Simulation summary

Formula, Symmetry, Method, Cell volume per atom [A^3/atom]
Mn2MoO5, #141, DFT (r2SCAN), 13.8
IrSF, P41, r2SCAN+rVV10, 14.9